Task: estimate the LAK on r2SCAN geometries result for an In atom (neighbours O at 2.12, 2.17, 2.19, 2.31 and 2.63 Å; H at 1.78 Å; nearest metal Zn at 3.08 Å; 1.78 Å from the defect) at an O vacancy holding one H (charge +1; as H on metal; the missing O was bonded to 1 In, 1 Ga and 1 Zn; nearest metals In at 1.9 Å, Ga at 2.3 Å, Zn at 2.4 Å, In at 2.8 Å and In at 3.4 Å) in InGaZnO4 in the amorphous state (remark: such values missed their lab check, which had only other elements; a learned potential made the glass).
Answer: ¹¹⁵In nuclear quadrupole coupling constant (C_Q) -296 MHz and quadrupolar asymmetry parameter η_Q 0.78